At the PBEsol level, rhombohedral As$_2$Br$_3$Mg$_6$P in R32 (remark: doubtful) shows a mean electronic relative permittivity of 6.492 and a long-wavelength refractive index (mean over directions) of 2.548. According to PBE, cubic C$_4$GeN$_8$Si in P$\bar{4}$3m has a mean electronic relative permittivity of 2.512, a long-wavelength refractive index (mean over directions) of 1.585 and a birefringence (extraordinary less ordinary index) of 0.000. At the PBE level, orthorhombic HfO$_8$Ti$_3$ in Immm shows a mean electronic relative permittivity of 6.996 and a long-wavelength refractive index (mean over directions) of 2.645. At the PBE+D3(BJ) level, trigonal Hf$_4$S$_7$Se in P3m1 (remark: doubtful) shows a mean electronic relative permittivity of 9.486. According to PBE, monoclinic BeMgO$_2$ in Cm has a mean electronic relative permittivity of 3.090 and a long-wavelength refractive index (mean over directions) of 1.758. At the PBEsol level, orthorhombic Al$_4$As$_2$InP$_3$ in Imm2 (remark: doubtful) shows a mean electronic relative permittivity of 9.418 and a long-wavelength refractive index (mean over directions) of 3.069. At the PBEsol level, tetragonal BaO$_6$SrTiZr in I$\bar{4}$ shows a mean electronic relative permittivity of 5.536, a long-wavelength refractive index (mean over directions) of 2.353 and a birefringence (extraordinary less ordinary index) of 0.009. At the LDA level, rhombohedral Li$_2$NbO$_6$Ta in R3 shows a mean electronic relative permittivity of 5.463, a long-wavelength refractive index (mean over directions) of 2.337 and a birefringence (extraordinary less ordinary index) of 0.021. According to r2SCAN, Na4SeSO8 in F222 has a mean electronic relative permittivity of 2.288 and a long-wavelength refractive index (mean over directions) of 1.513. At the PBEsol level, rhombohedral InO$_3$Y in R32 shows a mean electronic relative permittivity of 4.483, a long-wavelength refractive index (mean over directions) of 2.117 and a birefringence (extraordinary less ordinary index) of -0.071. At the r2SCAN level, zincblende BP shows a mean electronic relative permittivity of 8.742, a long-wavelength refractive index (mean over directions) of 2.957 and a birefringence (extraordinary less ordinary index) of 0.000. As measured, it has an electronic permittivity of 8.6 (zincblende) and a refractive index of 3.25 (at 589 nm). At the PBEsol level, tetragonal GeO$_4$Sn in I$\bar{4}$m2 (remark: doubtful) shows a mean electronic relative permittivity of 4.197 and a long-wavelength refractive index (mean over directions) of 2.049.